Simulation summary

We ran r2SCAN meta-GGA on AlSiGeTaO8 in I-4m2, No. 119 (+1% biaxial strain in the (001) plane, other dimensions held) and found that its theoretical band gap E_g is 4.19 eV. We ran DFT (PBEsol) on Mg5ZnO6 in Cmmm, No. 65 (at 12 GPa) and found that its theoretical band gap E_g is 3.10 eV. We ran r2SCAN meta-GGA on La2YLuO6 in Pm and found that its theoretical band gap E_g is 4.12 eV. We ran PBE0 on RbNaH2O2 in Pm, No. 6 (+3% biaxial strain in the (001) plane, other dimensions held) and found that its theoretical band gap E_g is 4.81 eV.